Compound; Symmetry; Method; Interband ε2 (0.5 eV); Interband ε2 (0.75 eV); Interband ε2 (1 eV); Interband ε2 (1.25 eV); Interband ε2 (1.5 eV); Interband ε2 (2 eV)
rhombohedral YSc2S; R3m; r2SCAN; 60; 40; 24; 23; 22; 15